DFT results

Compound & System & Functional & Remark & Φ (with adsorbate) [eV] \\
\hline
pristine RuAl (110) facet & reacted SiMe3(OMe) (split into C3H9OSi (on Al and Ru) and CH3 (on Al and Ru)), coverage 1.00 per nm² & r2SCAN on r2SCAN+rVV10 geometries & other products may be lower & 3.86 \\